formula & symmetry & system & theory & remark & result \\
\hline
β-Si$_3$N$_4$ & P6$_3$/m & Pt interstitial defect, total magnetic moment 0 μB for q = 0 and 1 μB for q = -1 & HSE06 hybrid DFT & one charge is never the lowest (negative U); such values missed their lab check & 0 K emission peak width (FWHM) for capture of a VBM hole by the -1 charge state 0.60 eV \\
gas-phase dissociative electron attachment e⁻ + ZnMe(NHMe) → Zn(NHMe) + CH3⁻ & - & - & CCSD(T)//ωB97X-D3(BJ) & not checked against measurements & thermochemical threshold at 0 K 3.30 eV \\
planar-constrained hexagonal h-GaN with 8.33% of the cations replaced by Sc & - & lattice-matched in plane to wurtzite (0001), biaxially strained by -2%, one SQS supercell (Ga$_{44}$Sc$_4$N$_{48}$) & r2SCAN+rVV10 & not checked against measurements & a-axis lattice parameter 3.141 Å; unit-cell dimension along the c axis 5.425 Å \\
gas-phase reaction Al(hfac)(CH3)2 → Al(hfac)(CH3) + CH3 & - & hfac: hexafluoroacetylacetonate & ωB97M-V//PBE0-D3(BJ) & not checked against measurements & heat of reaction, ΔH, at 298 K 257.5 kJ/mol \\
Si(CH$_3$)(OC(CF$_3$)(CHC(CF$_3$)(O)))* on Cu(111) & - & - & rev-vdW-DF2 & - & net QTAIM charge on the adsorbate -0.64 e; adsorption-induced work function change at a coverage of one adsorbate per 1.41 nm² 0.08 eV; highest harmonic vibrational frequency of the adsorbate 3079 cm^-1 \\
polar orthorhombic (Pca21) Hf0.5Zr0.5O2 with Ge on 9.38% of the cation sites & - & stress-free, one quasi-random Zr15Hf14Ge3O64 cell & r2SCAN meta-GGA & not checked against measurements; uncertain, as one strain is very soft & Hill-averaged bulk modulus 171 GPa; shear modulus (Voigt–Reuss–Hill average) 77 GPa \\
bare Ru(0001) & - & ordered monolayer of the phosphonic acid C4H11O3P (R-PO(OH)2 → RPO3* + H2, R = butyl), 3.17 molecules per nm², 1 per cell & rev-vdW-DF2 & this kind of calculation missed its lab check; such tilts were far too large & tail-group tilt (from surface normal) 77 degrees \\
HfO$_2$:Nd (Pca2₁, 6.25% cation-site substitution, 1.56% of O sites vacant for charge balance) & - & (001) film, +2% biaxial strain, Hf$_{30}$Nd$_2$O$_{63}$ SQS cell, single domain, axis 1 = long axis, axis 3 ∥ P (fluorite reference) & DFT (PBEsol) & not checked against measurements & elastic tensor component C$_{11}$ 232 GPa; elastic tensor component C$_{22}$ 341 GPa; elastic tensor component C$_{33}$ 330 GPa; elastic tensor component C$_{23}$ 104 GPa; elastic tensor component C$_{13}$ 69 GPa; elastic tensor component C$_{12}$ 74 GPa \\
elementary step AlH$_3$Br* + * → AlH$_3$* + Br* on Al$_3$Ta(110) with Al termination & - & - & r2SCAN+rVV10//rev-vdW-DF2 & the same calculation in rev-vdW-DF2 missed its lab check & reaction barrier measured from the adsorbed reactant 0.16 eV \\
V_O defect in the interface region of a-SiO$_2$ on a-InGaZnO$_4$, interface model 2 & - & at a depth of 6.6 Å in amorphous InGaZnO$_4$ from interface 1, with 3 Ga and 1 In nearest neighbors & TASK & one site in one model; a metastable level in HSE06; the same calculation in HSE06 missed its lab check & thermodynamic charge-state transition energy (+1/0) measured from the valence band top of amorphous InGaZnO$_4$ 1.19 eV \\
amorphous Zn2SiO4 & - & reaction Zn-O + H2O → Zn-OH + H-O of one molecule with one Zn-O bond, at one 1.93 Å bond picked for a low transition state, with the attacked Zn bonded to 4 O, and the leaving O to 1 Si and 2 Zn at angles of 107° and 117° to the bond & transition-state theory on r2SCAN+rVV10 & not checked against measurements; a learned potential made the glass; other bonds change too; the search is unsure in glasses with a metal; includes the molecule's move from another atom, where it may react more easily; rough, as the saddle's unstable mode wasn't resolved; the attacked bond doesn't fully break; no tunnelling or back reaction & log10(k/s⁻¹) at 400 °C, with the molecule already next to the bond 11.0; log10(k/s⁻¹) at 900 °C, with the molecule already next to the bond 11.8 \\
Rh & Fm$\bar{3}$m & vacancy-mediated migration of Ag, substituting for Rh, as a complex with a vacant Rh site & r2SCAN meta-GGA & not checked against measurements & 3D migration barrier 1.83 eV; energy of the highest solute–vacancy exchange transition state above the lowest-energy solute–vacancy pair 1.04 eV; vacancy–solute binding energy, positive for attraction 0.20 eV \\
Ge-substituted GaAs (F-43m, 3.12% Ge occupancy on the As site, 6.9×10²⁰ cm⁻³) & - & periodic charge-neutral doping, pristine r2SCAN lattice constants, SOC not included & r2SCAN meta-GGA & the same calculation in HSE06 missed its lab check & computed Δ(E$_C$ − E$_V$) of the pristine host with the same density p of jellium-compensated holes 0.006 eV; upward shift of the absorption onset energy (pristine host, same hole density, uniform neutralising background) 0.422 eV; Drude effective mass of the pure host with as many valence-band holes on a homogeneous negative background 0.411 mₑ; unscreened plasma energy of the undoped host at the same hole concentration with a jellium background 1.52 eV \\
gaseous Se(NEtMe)2 & - & - & PBE0-D3(BJ) & - & dipole moment 1.84 D; E(HOMO) -6.10 eV; computed ΔE$_{HOMO}$-LUMO 5.86 eV; E$_{ZPVE}$ 581.3 kJ/mol; S°(298 K) 466 J/(mol K); harmonic ν̃ of the most intense IR band 2982 cm^-1 \\
Mn–Tl pair (neutral atoms, isolated) & - & lowest electronic state found, relative to the separated-atom limit & scalar-relativistic CCSD(T) & not checked against measurements; lacks spin-orbit coupling, which matters here & interatomic potential at 1.6 Å 17.34 eV; interatomic potential at 1.8 Å 7.806 eV; interatomic potential at 2 Å 3.519 eV; interatomic potential at 2.2 Å 1.346 eV; interatomic potential at 2.4 Å 0.321 eV; interatomic potential at 2.6 Å -0.135 eV \\
amorphous 2:2:1 indium-gallium-zinc oxide & - & Ga atom (bonded to 5 O at 1.88 to 2.22 Å), pristine structure from quench run 3 & r2SCAN meta-GGA & such values missed their lab check; a learned potential made the glass & ⁷¹Ga C_Q -27.2 MHz; EFG asymmetry parameter η 0.52 \\
gaseous FeBr(CO)3⁻ & - & triplet, anion of: bromotricarbonyliron & ωB97X-D3(BJ) & - & Hirshfeld charge on Fe -0.08 e; Hirshfeld charge on Br -0.44 e; net Hirshfeld charge of each carbonyl (CO) ligand -0.16 e; Hirshfeld spin population on the Fe atom 1.99; Hirshfeld spin population on the Br atom 0.12; net spin population on each carbon monoxide ligand by Hirshfeld partitioning -0.04 \\
a free-standing (100) film of 6 cation layers cut from non-polar orthorhombic (Pbcn) Hf0.5Zr0.5O2 & - & indexed on a 4.9 × 5.7 × 5.2 Å cell, Hf and Zr in alternate planes, in-plane lattice relaxed, with areas as cut, bare & r2SCAN+rVV10 & the same calculation in HSE06 missed its lab check; the k-mesh can miss a band edge & bulk-referenced ionization potential (average of the two surfaces) 8.14 eV \\
chlorine-on-oxygen substitutional defect in InGaZnO$_4$ (amorphous, low density, 5.53 g/cm³) & - & oxygen position formerly bound to gallium (1.86 Å), zinc (1.96 Å) and indium (2.11 Å) & DD-PBE0 & a learned potential made the glass; not checked against measurements; one site in one model & energy of the oxygen vacancy filling reaction with half a molecule of Cl$_2$ (defect charge 0 unfilled and +1 filled, Fermi level at the conduction band minimum, negative if favoured) -2.06 eV; energy of the oxygen vacancy filling reaction with half a molecule of Cl$_2$ (defect charge +2 unfilled and +1 filled, Fermi level at the conduction band minimum, negative if favoured) -3.05 eV \\
formation of the [Sb(H$_2$SiO$_4$)(OH)$_2$(H$_2$O)]⁻ anion by H⁺ release from aqueous [Sb(H$_3$SiO$_4$)(OH)$_2$(H$_2$O)] & - & ligand, in any protonation state: silicate & PBE0-D3(BJ)/SMD//B3LYP-D4 with 12 explicit outer waters & the same calculation in ωB97M-V/SMD missed its lab check; the method's mean absolute error on like measurements is 2.2 log units & acid ionization constant (pK_a) at 25 °C 5.8 \\
the reaction BH* → B* + H* on Ir(111) & - & - & optB88-vdW//rev-vdW-DF2 & the same calculation in rev-vdW-DF2 missed its lab check & reaction barrier measured from the adsorbed reactant 0.48 eV \\
an adlayer of AlCl on Ni(111) & - & 0.85 nm² cell & rev-vdW-DF2 & lies above a mixture of thinner and denser layers in rev-vdW-DF2 & eΦ at an adsorbate coverage of 2.4 per nm² 5.77 eV; mean Bader charge per adsorbate at 2.4 per nm² 1.03 e \\
the gas-phase dissociative ionization e⁻ + EtOH → CH3CHOH⁺ + H + 2 e⁻ & - & parent molecule: ethanol & PBE0-D3(BJ)//ωB97X-D3(BJ) & - & thermochemical threshold at 0 K 10.57 eV \\
splitting of a free CH$_2$FCHF$_2$ molecule into neutral CH$_2$FCF$_2$ and H fragments & - & parent molecule: 1,1,2-trifluoroethane & B2GP-PLYP-D3(BJ)//ωB97X-D3(BJ) & not checked against measurements & BDE at 0 K 4.21 eV \\
amorphous 1:3:6 indium-gallium-zinc oxide & - & O atom (bonded to 3 Zn; 3.12 Å from the defect) at an O vacancy (charge +2; the missing O was bonded to 1 Ga and 2 Zn; nearest metals Ga at 1.8 Å, Zn at 2.6 Å, Zn at 3.0 Å, Zn at 3.3 Å and Zn at 3.5 Å) & LAK on r2SCAN geometries & such values missed their lab check; a learned potential made the glass; includes a lasting rearrangement of the glass & ¹⁷O QCC (C_Q) 4.61 MHz \\
a free-standing (001) film of 2 cation layers cut from tetragonal (P42/nmc) ZrO2 & - & indexed on a 3.6 × 3.6 × 5.2 Å cell, bare & r2SCAN+rVV10 & not checked against measurements; the k-mesh can miss a band edge & electron affinity from the bulk CBM, averaged over both surfaces 2.88 eV \\
elementary step MoF$_5$* + * → MoF$_4$* + F* on Mo$_3$Si(110) with Si termination & - & - & harmonic transition-state theory on rev-vdW-DF2 & this method missed its lab check on barriers; further bonds break past the saddle & lg(k$_{fwd}$/s⁻¹) at 200 °C 11.0; lg(k$_{fwd}$/s⁻¹) at 300 °C 11.4; lg(k$_{fwd}$/s⁻¹) at 400 °C 11.7; log10 of the reactive sticking probability at 300 °C 0.0 \\
Si & - & Au at a substitutional site complexed with an O interstitial defect, charge 0, spin 1/2, about Cs symmetry, nucleus: Au with 4 Si at 2.37 to 2.43 Å, part of the defect, 2.42 Å from the atom with the most spin & HSE06 hybrid DFT & transition-metal guests' couplings missed their lab check & principal component of the ¹⁹⁷Au HFC tensor with the smallest absolute value -14.3 MHz; principal component of the ¹⁹⁷Au HFC tensor with the middle absolute value -70.6 MHz; A(¹⁹⁷Au) principal value (largest in magnitude) -76.6 MHz; core-polarization part of the isotropic ¹⁹⁷Au hyperfine coupling -2.88 MHz \\
Ge_Mo defect at a depth of 0.1 Å in Mo/Si-terminated tetragonal MoSi$_2$(110) & - & - & r2SCAN+rVV10 on rescaled rev-vdW-DF2 geometries & the same calculation in rev-vdW-DF2 missed its lab check on pure metals & substitution energy of Ge for Mo relative to bulk Ge and bulk Mo 1.94 eV; energy change on moving the impurity to this site from an equivalent site 4.6 Å below the surface -3.56 eV \\
the gas-phase dissociative ionization e⁻ + GeEt3Cl → GeEt3 + Cl⁺ + 2 e⁻ & - & - & PBE0-D3(BJ)//ωB97X-D3(BJ) & not checked against measurements & thermochemical threshold at 0 K 17.46 eV \\
gas-phase dissociative electron attachment e⁻ + SnCl2(OMe2) → SnCl(OMe2)⁻ (as loosely held pieces) + Cl & - & - & PBE0-D3(BJ)//ωB97X-D3(BJ) & not checked against measurements & thermochemical threshold at 0 K 2.99 eV \\
polar orthorhombic (Pca21) HfO2 with Al on 6.25% of the cation sites and F on 3.12% of the anion sites & - & stress-free, one quasi-random Hf30Al2O62F2 cell, single domain, axis 1 the long one and 3 along the polarization as counted from fluorite & DFT-LDA & not checked against measurements & elastic tensor component C$_{11}$ 383 GPa; elastic tensor component C$_{22}$ 404 GPa; elastic tensor component C$_{33}$ 400 GPa; elastic tensor component C$_{23}$ 140 GPa; elastic tensor component C$_{13}$ 116 GPa; elastic tensor component C$_{12}$ 153 GPa \\